{"compound": "monoclinic RbHS (rubidium bisulfide)", "space_group": "#11", "system": "+0.75% biaxial strain in the (010) plane", "method": "r2SCAN", "calculated direct gap Eg,dir [eV]": 3.647}
{"compound": "triclinic Al2Cd2ZnTe6", "space_group": "#1", "method": "PBEsol", "static dielectric constant κ": 10.9}
{"compound": "tetragonal InAu6", "space_group": "#123", "method": "LDA (VWN)", "density of states within about 0.2 eV of the Fermi energy [states/eV per atom]": 0.327}
{"compound": "orthorhombic Sn3FeRe2", "space_group": "#65", "method": "LDA", "density of states within about 0.2 eV of the Fermi energy [states/eV per atom]": 0.770, "spin polarization ratio near the Fermi energy [%]": -39.57, "largest atomic spin magnetic moment [Bohr magnetons]": 1.818}